Computed values

- gaseous GeMe3(OCH2CF3)⁺, doublet, cation of: trimethyl(2,2,2-trifluoroethoxy)germane: ωB97X-D3(BJ) maximum Hirshfeld α − β electron population of any one Me ligand 0.65, Hirshfeld spin population on the 2,2,2-trifluoroethoxo ligand 0.10
- amorphous InGaZnO₄ generated with a cooling rate of 270 K/ps, O atom (bonded to 1 In, 1 Ga and 2 Zn; 2.84 Å from the defect) at an O vacancy holding two H (charge 0; as two H on metals; the missing O was bonded to 1 In, 1 Ga and 2 Zn; nearest metals Ga at 1.9 Å, Zn at 2.1 Å, Zn at 3.1 Å, In at 3.3 Å and In at 3.4 Å): r2SCAN meta-GGA (remark: such values missed their lab check; a learned potential made the glass; includes a lasting rearrangement of the glass) oxygen-17 quadrupolar coupling C_Q 2.90 MHz, electric field gradient asymmetry parameter 0.81
- gaseous WCp(CO), name: carbonyl(cyclopentadienyl)tungsten: PBE0-D3(BJ)//ωB97X-D3(BJ) (remark: not checked against measurements; a ground state's spin is unsure) vertical ionization potential 7.09 eV, IE_ad 6.52 eV, vertical electron affinity (VEA) 0.65 eV
- Mo-site Mn paired with a neighbouring Te vacancy in free-standing ML 2H-MoTe₂: rev-vdW-DF2 (remark: not checked against measurements) pairing energy (positive if bound) for neutral defects 0.35 eV
- gas-phase dissociative ionization e⁻ + ZnMe(NiPr2) → ZnMe + NiPr2⁺ (rearranged) + 2 e⁻: PBE0-D3(BJ)//ωB97X-D3(BJ) (remark: not checked against measurements) thermochemical threshold Eth(0 K) 8.11 eV
- an isolated pair of neutral Li and Fe atoms, lowest electronic state found, positive if the Fe end is positive: scalar-relativistic r2SCAN dipole moment with the atoms 0.07 Å apart 1.20 D, dipole moment with the atoms 0.1 Å apart 1.25 D, dipole moment with the atoms 0.125 Å apart 1.74 D, dipole moment with the atoms 0.15 Å apart 1.78 D, dipole moment with the atoms 0.2 Å apart 1.79 D, dipole moment with the atoms 0.25 Å apart 1.83 D
- cadmium(II) sulfide [#186], I2-type BSF on (0001), under 3% tensile strain along the plane's normal, counting the work against that constant stress, repeated every 49 Å: TASK on r2SCAN geometries (remark: not checked against measurements) calculated bandgap narrowing 0.022 eV, valence-band offset relative to the perfect crystal (positive when the edge is higher) 0.006 eV, conduction band minimum relative to that of the pristine bulk -0.016 eV
- surface-bound SiH₃CH₂CHCH₂ on silicon-terminated NiSi₂(111): detailed balance with unit sticking on optB88-vdW//rev-vdW-DF2 (remark: the same calculation in rev-vdW-DF2 missed its lab check on binding energies) log10 of the desorption rate constant in s⁻¹ at 200 °C 7.0, log10 of the desorption rate constant in s⁻¹ at 300 °C 9.0, log10 of the desorption rate constant in s⁻¹ at 400 °C 10.3